formula  symmetry  system  method  remark  result
Li2PO2N  Cmc21, orthorhombic  mobile holes (h⁺)  r2SCAN + SOC  The holes are so heavy that they may hop rather than move in bands, which the calculation assumes  peak τ-scaled power factor σS²/τ at 300 K 14 ×10¹⁰ W/(m K² s); peak τ-scaled power factor σS²/τ at 600 K 18 ×10¹⁰ W/(m K² s); peak τ-scaled power factor σS²/τ at 900 K 19 ×10¹⁰ W/(m K² s)
CaHfSi2O7  C2, monoclinic  temperature: 300 K  DFT-r2SCAN  -  frequency at 50% cumulative lattice thermal conductivity for 100 nm grains 108 cm-1; frequency at 90% cumulative lattice thermal conductivity for 100 nm grains 411 cm-1
YBi(AsO4)2  I-4m2, tetragonal  mobile holes (h⁺)  r2SCAN + SOC  -  peak τ-scaled power factor σS²/τ at 300 K 15 ×10¹⁰ W/(m K² s); peak τ-scaled power factor σS²/τ at 600 K 30 ×10¹⁰ W/(m K² s); peak τ-scaled power factor σS²/τ at 900 K 43 ×10¹⁰ W/(m K² s)
Gd3MoO7  P212121, orthorhombic  temperature: 300 K  r2SCAN+U  -  median mean free path of heat-carrying phonons 23 nm; median vg (heat carriers) 2.7 km s⁻¹; median phonon lifetime (heat-carrying modes) 7.9 ps